Q: What does r2SCAN+rVV10 with HSE06 band edges give for Fm-3m RbI(110) on Pnma Sr3GeO(100)?
A: The valence band offset (RbI relative to Sr3GeO) is -4.62 eV and the conduction band offset (RbI relative to Sr3GeO) is -0.672 eV.

Q: What does r2SCAN+rVV10 with HSE06 band edges give for Sr3SiO5(101) [P4/ncc] grown on MoTe2(0001) [P6_3/mmc]?
A: The valence band offset (Sr3SiO5 relative to MoTe2) is -1.06 eV and the conduction band offset (Sr3SiO5 relative to MoTe2) is 3.35 eV.

Task: estimate the r2SCAN+rVV10 with HSE06 band edges result for CoF2(110) [P4_2/mnm] grown on Cu2HgSiS4(110) [Pmn2_1].
Answer: valence band offset (CoF2 relative to Cu2HgSiS4) -1.78 eV and conduction band offset (CoF2 relative to Cu2HgSiS4) 1.54 eV

Task: estimate the r2SCAN+rVV10 with HSE06 band edges result for Pm-3m CsCl(110) on Fd-3m Si(100), fit 4.
Answer: valence band offset (CsCl relative to Si) -3.76 eV and conduction band offset (CsCl relative to Si) 1.71 eV

Task: estimate the r2SCAN+rVV10 with HSE06 band edges result for MgO(100) [Fm-3m] grown on Hf2N2S(0001) [P-3m1].
Answer: valence band offset (MgO relative to Hf2N2S) -2.19 eV and conduction band offset (MgO relative to Hf2N2S) 2.75 eV

Task: estimate the r2SCAN+rVV10 with HSE06 band edges result for R-3m SnSb2Te4(0001) on Cmcm KCuO2(010).
Answer: valence band offset (SnSb2Te4 relative to KCuO2) 0.720 eV and conduction band offset (SnSb2Te4 relative to KCuO2) -2.00 eV

Q: What does r2SCAN+rVV10 with HSE06 band edges give for I4mm BaSrTi2O6(110) [perovskite (100)] on Fm-3m BaO(100)?
A: The valence band offset (BaSrTi2O6 relative to BaO) is -0.253 eV and the conduction band offset (BaSrTi2O6 relative to BaO) is -0.175 eV.

Task: estimate the r2SCAN+rVV10 with HSE06 band edges result for Dy2O2Te(103) [I4/mmm] grown on BaTiO3(110) [P4mm] (remark: 4f levels left out).
Answer: valence band offset (Dy2O2Te relative to BaTiO3) 2.58 eV and conduction band offset (Dy2O2Te relative to BaTiO3) 0.964 eV

Q: What does r2SCAN+rVV10 with HSE06 band edges give for PtO2(100) [Pnnm] grown on SnO(001) [P4/nmm]?
A: The valence band offset (PtO2 relative to SnO) is -0.667 eV and the conduction band offset (PtO2 relative to SnO) is 1.20 eV.

Q: What does r2SCAN+rVV10 with HSE06 band edges give for AlInP2(100) [P-4m2] [zincblende (110)] grown on K3As(10-10) [P6_3/mmc], coincidence cell 2?
A: The valence band offset (AlInP2 relative to K3As) is -1.37 eV and the conduction band offset (AlInP2 relative to K3As) is 0.0892 eV.

Q: What does r2SCAN+rVV10 with HSE06 band edges give for Ba2PbO4(001) [I4/mmm] grown on BaSnO3(110) [Pm-3m], coincidence cell 2?
A: The valence band offset (Ba2PbO4 relative to BaSnO3) is 1.51 eV and the conduction band offset (Ba2PbO4 relative to BaSnO3) is 1.33 eV.

Task: estimate the r2SCAN+rVV10 with HSE06 band edges result for Ag2ZnSiS4(010) [Pc] grown on Bi2O2Se(101) [I4/mmm].
Answer: valence band offset (Ag2ZnSiS4 relative to Bi2O2Se) -0.252 eV and conduction band offset (Ag2ZnSiS4 relative to Bi2O2Se) 1.78 eV